G0W0 with spin-orbit coupling gives rhombohedral NaGa3(SeO4)2F6 (R-3m) a computed band gap of 7.34 eV.

HSE06 hybrid DFT predicts that rhombohedral Lu2IBr5 (R3m) has a computed band gap of 4.85 eV.

r2SCAN+U gives trigonal gallium vanadate (P3_121) a computed band gap of 3.88 eV.

HSE06 hybrid DFT gives LiVRuGe (F-43m) a computed band gap of 0.93 eV.

HSE06 hybrid DFT gives monoclinic Be5Si2N6 (C2) a computed band gap of 4.14 eV.

HSE06 hybrid DFT predicts that rhombohedral SnF3 (R-3) has a computed band gap of 4.46 eV.

DFT (PBEsol) predicts that orthorhombic Hf4Ta8BiSb2As (Pmm2) has a computed band gap of 0.00 eV.

r2SCAN meta-GGA gives Cu32OTe24 (Cm) a computed band gap of 0.00 eV.